According to PBEsol+SOC, orthorhombic Ag6 Al1 Ti1 [Pmm2, no. 25] has a density of states within about 0.2 eV of the Fermi level of 0.485 states/eV per atom, a largest spin moment on one atom of 0.346 μB and a largest orbital moment on one atom, in size of 0.010 μB. According to r2SCAN, orthorhombic Ti1 V2 W1 [Immm, no. 71] (-3% biaxial strain parallel to (100), zero out-of-plane strain) has a density of states within about 0.2 eV of the Fermi level of 1.253 states/eV per atom, a mean Fermi velocity of 3.355 10⁵ m/s, an energy relative to the unstrained cell of 37.76 meV/atom and a mean in-plane stress, positive in tension of -14.56 GPa. At the LDA level, hexagonal Ge1 Pd1 Pt1 [P63mc, no. 186] shows a density of states within about 0.2 eV of the Fermi level of 0.341 states/eV per atom. According to HSEsol, Ni3Cd [Pmm2] (on the lattice of Ni3Ag) has a density of states within about 0.2 eV of the Fermi level of 0.295 states/eV per atom, a spin polarisation near the Fermi level of -18.37 % and a largest spin moment on one atom of 0.909 μB. According to WC, hexagonal cupric sulfide (CuS) [P63/mmc, no. 194] has a density of states within about 0.2 eV of the Fermi level of 0.733 states/eV per atom and a mean Fermi velocity of 4.526 10⁵ m/s. According to LDA+SOC, gray arsenic has a density of states within about 0.2 eV of the Fermi level of 0.111 states/eV per atom. At the optB88-vdW level, tetragonal Cu3 Fe1 Nb4 [P4/mmm, no. 123] shows a density of states within about 0.2 eV of the Fermi level of 1.050 states/eV per atom. At the LDA level, monoclinic ordered PtSi0.25Ge0.75 [Pm, no. 6] shows a density of states within about 0.2 eV of the Fermi level of 0.255 states/eV per atom. At the r2SCAN level, rhombohedral Ga2 N3 Ti5 [R-3m, no. 166] (under 4 GPa) shows a density of states within about 0.2 eV of the Fermi level of 0.494 states/eV per atom. According to PBEsol+SOC, hexagonal chromous sulfide (CrS) [P63/mmc, no. 194] (remark: not the ground state) has a density of states within about 0.2 eV of the Fermi level of 0.681 states/eV per atom, a largest spin moment on one atom of 3.358 μB and a largest orbital moment on one atom, in size of 0.021 μB. In the lab, CrS (C2/c) shows an ordered moment of 3.4 μB (for Cr, 77 K). At the PBEsol level, rhombohedral Bi1 Ca2 Hf1 O6 [R3, no. 146] (+2% axial strain in the [1-100] direction) shows a density of states within about 0.2 eV of the Fermi level of 0.379 states/eV per atom, an energy relative to the unstrained cell of 2.758 meV/atom and a uniaxial stress, positive in tension of 3.318 GPa. At the r2SCAN level, hexagonal tin monocarbide (SnC) [P-6m2, no. 187] shows a density of states within about 0.2 eV of the Fermi level of 0.449 states/eV per atom, a mean Fermi velocity of 8.091 10⁵ m/s and an energy relative to the R3m structure of 940.9 meV/atom. According to r2SCAN+rVV10, C11b Cr2Al [I4/mmm, no. 139] (-1% axial strain in the [100] direction) has a density of states within about 0.2 eV of the Fermi level of 0.778 states/eV per atom, a mean Fermi velocity of 3.032 10⁵ m/s, an energy relative to the unstrained cell of 1.211 meV/atom and a uniaxial stress, positive in tension of -3.252 GPa. According to HSE06, monoclinic Al5 Ir1 Ta2 [C2/m, no. 12] (+3.6% axial strain in the [010] direction) has a density of states within about 0.2 eV of the Fermi level of 0.418 states/eV per atom, an energy relative to the unstrained cell of 14.17 meV/atom and a uniaxial stress, positive in tension of 7.517 GPa. According to r2SCAN+rVV10, D019 V3Sn has a density of states within about 0.2 eV of the Fermi level of 1.154 states/eV per atom. At the r2SCAN level, tetragonal Fe4 In1 Ti3 [P4/mmm, no. 123] shows a density of states within about 0.2 eV of the Fermi level of 0.423 states/eV per atom. At the r2SCAN level, WPd8 [I4/mmm] (+1.2% shear strain between [100] and [001]) shows a density of states within about 0.2 eV of the Fermi level of 0.700 states/eV per atom, an energy relative to the unstrained cell of 0.678 meV/atom and a shear stress of 1.216 GPa. At the r2SCAN level, tetragonal As2 Au1 Cu1 O2 Se2 [P-4m2, no. 115] shows a density of states within about 0.2 eV of the Fermi level of 0.109 states/eV per atom. According to AM05, hexagonal Sb2 Si1 Zr6 [P-62m, no. 189] has a density of states within about 0.2 eV of the Fermi level of 0.453 states/eV per atom. At the HSE06 level, tetragonal As1 Pb1 Pd5 [P4/mmm, no. 123] (cell parameters taken from Pd5PbP) shows a density of states within about 0.2 eV of the Fermi level of 0.266 states/eV per atom. According to HSE06+D3(BJ), hexagonal nickel disulphide (NiS2) [P63mc, no. 186] (-3.6% strain along [11-20], no Poisson relaxation) has a density of states within about 0.2 eV of the Fermi level of 0.190 states/eV per atom. According to HISS, cubic Al1 Fe2 Hf1 [Fm-3m, no. 225] (+2% strain along [110], no Poisson relaxation) has a density of states within about 0.2 eV of the Fermi level of 0.360 states/eV per atom, a spin polarisation near the Fermi level of -99.11 % and a largest spin moment on one atom of 0.700 μB. According to r2SCAN+rVV10, orthorhombic Hg1 Pb3 S3 Se1 [Pmmm, no. 47] has a density of states within about 0.2 eV of the Fermi level of 0.049 states/eV per atom. At the PBEsol level, CuAl8 [I4/mmm] (+2% biaxial strain in the (001) plane, other dimensions held) shows a density of states within about 0.2 eV of the Fermi level of 0.347 states/eV per atom and a mean in-plane stress, positive in tension of 4.051 GPa.